Relaxed structures from a DFT study of Co on Hf's site in HfZrO4 (Pc); polar orthorhombic phase, Hf and Zr in alternate (001) planes

They can include metastable forms, forms that only their symmetry keeps from distorting, and reference structures, such as a clean host or a free molecule. Many lattices were held, and may come from another functional. Learned potentials proposed many of the starting structures, and made any amorphous part.

A supercell with the defect (1 Co, 23 Hf, 96 O and 24 Zr atoms, charge +1, net moment 6 μB), relaxed in HSE06:
144
Lattice="-5.2731 -10.1022 5.0861 -5.25 5.0511 -10.1482 5.2808 -5.0511 -10.1641" pbc="T T T"
Zr -0.121 -1.172 -17.779
O -1.373 -4.833 -16.488
O -1.389 0.176 -16.508
O -0.705 -2.189 -15.95
Hf -2.369 -6.102 -15.169
Hf 0.222 -3.848 -15.233
Hf -2.432 -1.184 -15.231
Co -4.933 -9.001 -15.016
O -1.164 -4.851 -13.956
O -3.812 -0.184 -13.964
O -1.183 0.172 -13.981
O -3.802 -5.216 -13.926
O -4.543 -7.946 -13.437
O -1.916 -7.23 -13.442
O -4.557 -2.869 -13.433
O 0.727 -2.853 -13.439
O -1.922 -2.174 -13.425
Zr -2.755 -8.915 -12.658
Zr -5.405 -6.249 -12.653
Zr -0.135 -6.241 -12.67
Zr 2.492 -3.892 -12.709
Zr -0.142 -1.178 -12.691
Zr -2.791 1.19 -12.69
Zr -2.78 -3.839 -12.648
O 3.743 -4.988 -11.519
O -4.027 -10.286 -11.382
O -1.399 -9.927 -11.401
O -4.051 -5.223 -11.384
O 1.179 -5.202 -11.411
O -1.427 -4.877 -11.403
O -4.033 -0.174 -11.406
O -1.405 0.192 -11.413
O -3.36 -7.889 -10.888
O -5.98 -7.262 -10.861
O -0.729 -7.257 -10.883
O -3.358 -2.84 -10.868
O 2.003 -2.849 -10.877
O -5.987 -2.206 -10.871
O -0.701 -2.205 -10.891
O -3.358 2.223 -10.886
Hf 0.199 -8.911 -10.164
Hf 2.827 -6.211 -10.167
Hf -2.444 -11.278 -10.138
Hf -5.07 -8.934 -10.133
Hf -2.453 -6.225 -10.136
Hf -5.082 -3.872 -10.13
Hf 0.182 -3.874 -10.138
Hf -2.437 -1.167 -10.148
Hf -5.075 1.175 -10.139
O -3.806 -10.275 -8.864
O -1.182 -9.911 -8.896
O -3.821 -5.227 -8.87
O 1.455 -5.229 -8.892
O -6.465 -4.878 -8.878
O -1.177 -4.879 -8.886
O 4.12 -4.868 -8.946
O -3.82 -0.187 -8.886
O -6.458 0.17 -8.877
O -1.187 0.169 -8.892
O 0.733 -2.855 -8.379
O -1.919 -2.194 -8.365
O -1.885 -12.285 -8.326
O -4.545 -7.925 -8.335
O 0.719 -7.931 -8.349
O -7.182 -7.234 -8.344
O -1.923 -7.243 -8.35
O 3.351 -7.227 -8.35
O -4.562 -2.873 -8.335
O -7.189 -2.194 -8.34
O -4.554 2.172 -8.341
Zr -0.13 -11.272 -7.699
Zr -8.045 -3.914 -7.664
Zr -2.77 -8.924 -7.578
Zr 2.5 -8.891 -7.627
Zr -5.415 -6.249 -7.597
Zr -0.151 -6.244 -7.603
Zr -2.786 -3.863 -7.591
Zr 2.505 -3.877 -7.632
Zr -5.417 -1.191 -7.597
Zr -0.157 -1.197 -7.604
Zr -2.784 1.177 -7.612
O 1.221 -10.416 -6.29
O -4.055 -10.281 -6.306
O -1.394 -10.048 -6.324
O 1.225 -5.253 -6.333
O -4.058 -5.234 -6.318
O -9.341 -5.137 -6.257
O -1.417 -4.895 -6.329
O -6.714 -4.842 -6.314
O -4.044 -0.182 -6.329
O -1.408 0.177 -6.341
O -0.65 -12.528 -5.761
O 1.915 -7.957 -5.799
O -3.35 -7.919 -5.786
O -0.735 -7.303 -5.817
O -5.989 -7.232 -5.786
O 1.909 -2.869 -5.813
O -8.632 -2.796 -5.76
O -3.379 -2.845 -5.799
O -6.04 -2.202 -5.779
O -0.736 -2.223 -5.827
O -3.338 2.196 -5.79
Hf -5.1 -8.911 -5.059
Hf 0.184 -8.942 -5.052
Hf -2.454 -6.234 -5.06
Hf -5.087 -3.873 -5.052
Hf 0.186 -3.876 -5.062
Hf -2.444 -1.182 -5.068
Hf -2.509 -11.261 -5.005
Hf -7.729 -6.221 -5.048
O -3.832 -10.266 -3.794
O -1.185 -9.945 -3.807
O -3.825 -5.227 -3.802
O -6.457 -4.872 -3.794
O -1.191 -4.891 -3.813
O -3.83 -0.191 -3.81
O -1.188 0.178 -3.833
O -9.065 -5.262 -3.739
O -4.564 -7.921 -3.257
O -7.189 -7.24 -3.264
O -1.929 -7.241 -3.272
O -4.565 -2.871 -3.264
O 0.698 -2.866 -3.277
O -1.918 -2.198 -3.299
O -1.932 -12.264 -3.239
Zr -2.787 -8.906 -2.503
Zr -5.421 -6.238 -2.518
Zr -0.154 -6.233 -2.528
Zr -2.778 -3.861 -2.53
Zr -0.171 -1.159 -2.481
O -1.418 -4.877 -1.253
O -4.055 -10.294 -1.243
O -1.422 -9.935 -1.249
O -4.047 -5.233 -1.242
O -3.359 -7.914 -0.708
O -5.987 -7.246 -0.693
O -3.371 -2.839 -0.73
O -0.733 -2.22 -0.714
Hf -2.464 -11.307 0
Hf -5.101 -8.937 0.004
Hf -2.453 -6.233 0.009
O -3.841 -10.306 1.282
O -3.84 -5.231 1.281
O -4.541 -7.921 1.809
